* Ti3Ni20P6 (R3m, no. 160): DFT-r2SCAN degree of current spin polarization (negative when minority-spin dominated) 25 %, ħω_p (minimum over directions) 1.23 eV, ωp (maximum over directions) 1.44 eV, resistivity scaling figure of merit ρ0 × λ 33.4 10⁻¹⁶ Ω m², minimum ρλ over the transport axes 28.4 10⁻¹⁶ Ω m², worst-axis ρλ product 36.7 10⁻¹⁶ Ω m²
* Na2CaTa2Nb2O8 (Amm2, no. 38): DFT-HSE06 calculated minimum direct energy gap 2.41 eV
* copper titanate (P-1, no. 2), gap: HSE06, wavelength: 193, thickness: 500: an independent-particle absorption spectrum (r2SCAN+U, shifted to HSE06's gap) calculated absorption onset relative to the band gap 0.20 eV, optical constant n at 193 nm 2.18, refractive-index anisotropy at 193 nm 0.463
* Cs2InBi (I4_1cd, no. 110): DFT-HSE06 calculated band gap 0.8 eV
* Sr4Si4C3 (P2_1, no. 4), temperature: 300: DFT-r2SCAN κL along c at 300 K (r2SCAN-BTE) 0.56 W m-1 K-1
* Na3Re4O12 (Im-3, no. 204): DFT-r2SCAN mean atomic volume 12 Å^3/atom
* Sc19Zr8N26 (Fm-3m, no. 225): DFT-r2SCAN net magnetization 0.0 Bohr magnetons per atom
* Ga3AsP3H3 (Cmc2_1, no. 36), gap: own, wavelength: 589, thickness: 500: DFT-r2SCAN calculated absorption onset relative to the band gap 0.21 eV, calculated Kane energy at the minimum direct band gap 1.27 eV, optical constant n at 589 nm 3.05, refractive-index anisotropy at 589 nm 0.020